crystal & system & theory & remark & result \\
\hline
missing O atom with S added, near the boundary of amorphous Al$_{2}$O$_{3}$ on amorphous InGaZn$_{4}$O$_{7}$ & within non-crystalline Al$_{2}$O$_{3}$, 0.1 Å from interface no. 1 & TASK & one site in one model; one charge is only metastable; the glass itself may hold the carrier; the defect moves or rebonds away from this site; its depth differs with its charge; the same calculation in HSE06 missed its lab check & +4/+3 CTL referenced to the VBM of amorphous InGaZn$_{4}$O$_{7}$ -0.11 eV; +4/+2 CTL referenced to the VBM of amorphous InGaZn$_{4}$O$_{7}$ -0.35 eV; +3/+2 CTL referenced to the VBM of amorphous InGaZn$_{4}$O$_{7}$ -0.60 eV \\
H interstitial near the amorphous HfO$_{2}$/amorphous InGaZn$_{4}$O$_{7}$ interface & d = 3.4 Å from interface 1 into a-InGaZn$_{4}$O$_{7}$, bonding: 1 O (q = +1), 2 Zn (q = -1) & TASK & one site in one model; a metastable level in HSE06; the glass itself may hold the carrier; a charge may be bound only by the small cell; the same calculation in HSE06 missed its lab check & 0/-1 CTL referenced to the VBM of amorphous InGaZn$_{4}$O$_{7}$ 0.42 eV \\